Simulation summary

HSE06 hybrid DFT run on aluminum germanide Al₈Ge [I4/mmm, No. 139], Zn_Al defect (next to 11 Al and 1 Ge), 1 in 24 finished: density of electronic states g(E) within roughly 0.4 eV on either side of the Fermi level = 0.336 states/eV per atom
PET-OMAD-S+D3(BJ) (machine-learned potential) run on scandium zinc nitride Sc₃ZnN [R-3c, No. 167], (10-10)-oriented surface, 7.1 Å film finished: surface energy σ = 2.24 J/m²
r2SCAN+rVV10 run on NbS₃Te₃W₂ [Cm, No. 8] finished: lattice parameter a = 13.69 Å, unit cell dimension b = 3.418 Å, lattice parameter c = 10.49 Å, mass per unit volume = 7.596 g/cc, mean nearest-neighbour (NN) spacing = 2.506 Å, β angle of the conventional unit cell = 123.2 °
DFT (PBEsol) run on niobium rhodium sulfide Nb₂RhS₆, isolated sheet finished: E_vac − E_F = 5.92 eV
DFT-LDA run on MgLa2CoO6 [R-3] finished: maximum site-projected spin moment = 0.739 μB
r2SCAN meta-GGA run on potassium cerium selenide KCeSe₄ [P4/nbm, No. 125], (1 0 0)-oriented surface, 9.4 Å film finished: E_vac − E_CBM = 3.65 eV
DFT-LDA run on AgCNO [R-3, No. 148], Fe_Ag defect, 1 in 6 (remark: doubtful: it includes the strain energy of another functional's geometry) finished: substitutional energy = 0.68 eV
revTPSS run on C₄Nb₂SiTi [P3m1, No. 156] finished: density of electronic states g(E) within roughly 0.4 eV on either side of the Fermi level = 0.442 states/eV per atom
HSE06 hybrid DFT run on Mg2Zn4Se2S3Te [Cm] (remark: doubtful: it includes the strain energy of another functional's geometry) finished: mixing enthalpy with respect to Cm Mg₂Zn₄Se₅Te and Cm Mg₂Zn₄S₅Te = -1.636 meV per atom
r2SCAN meta-GGA run on V4Cr [R-3m], neutral V vacancy (14-fold site), 35-atom cell finished: maximum atomic displacement in the host lattice = 0.248 Å
r2SCAN meta-GGA run on AlCu intermetallic, (010)-cut slab, about 8 Å thick (on the ordered crystal's own axes), with Sn for the outermost Al finished: density of electronic states g(E) within roughly 0.2 eV on either side of the Fermi level = 0.274 states/eV per atom
vdW-DF3-opt1 run on Hf2Zr2Al3 [Cmmm], neutral Al-on-Hf antisite, 28-atom cell, from the pure elements (remark: doubtful: it includes the strain energy of another functional's geometry) finished: defect formation enthalpy ΔH_f = 0.56 eV
BEEF-vdW run on Sr₂MgAu₃Al₄ intermetallic [P-4m2, No. 115], neutral Mg_Au defect (4-fold site), 30-atom cell finished: density of electronic states g(E) within roughly 0.4 eV on either side of the Fermi level = 0.490 states/eV per atom
PET-OMAD-S (machine-learned potential) run on RbBeCl3 [Cmc21], (010) surface, 13.7 Å film finished: surface energy σ = 0.09 J/m²
DD-RSH-CAM run on RbGeSbBr6 [P312], neutral Li interstitial, 27-atom cell finished: total magnetic moment per cell = 1 μB
rMS-RPBEl run on I₂Mg₂Se [R-3m, No. 166], isolated sheet, 2 layers finished: calculated energy gap = 3.15 eV
HSE06 hybrid DFT run on AlB2-type yttrium disilicide, As_Si defect, 1 in 24 (remark: doubtful: it includes the strain energy of another functional's geometry) finished: substitutional energy = 0.01 eV
r2SCAN meta-GGA run on MnNi₆Ga intermetallic [P-6m2, No. 187] finished: density of electronic states g(E) within roughly 0.4 eV on either side of the Fermi level = 0.730 states/eV per atom, degree of spin polarisation around E_F = -43.65 %, maximum site-projected spin moment = 3.684 μB
MACE-MPA-0 (machine-learned potential) run on AsBiO₅Pb [P-1, No. 2] finished: E_form = -1.49 eV per atom
v2-sregTM run on strontium rhodium cobalt silicide SrRhCoSi₂ [I-4m2, No. 119], neutral Rh_Co defect, 25-atom cell finished: density of electronic states g(E) within roughly 0.4 eV on either side of the Fermi level = 0.393 states/eV per atom
r2SCAN meta-GGA run on LaAuZn₂In intermetallic [I-4m2, No. 119], (1 0 0)-oriented surface, 8.7 Å film finished: surface energy σ = 0.95 J/m²
r2SCAN meta-GGA run on FKSe₂Zr [P2₁/m, No. 11] (remark: doubtful) finished: hole effective mass (harmonic mean over directions) = 0.436 m0
r2SCAN meta-GGA run on TlBC₄N₄ (thallium tetracyanoborate) [C2/c, No. 15], Ge_C defect, 1 in 16 finished: substitutional energy = 2.64 eV
r2SCAN meta-GGA run on cesium manganese hydride Cs₃MnH₅ [I4/mcm, No. 140], neutral V_Mn defect, 36-atom cell finished: mean outward relaxation of the nearest neighbours around the defect = 0.409 Å, maximum atomic displacement in the host lattice = 0.806 Å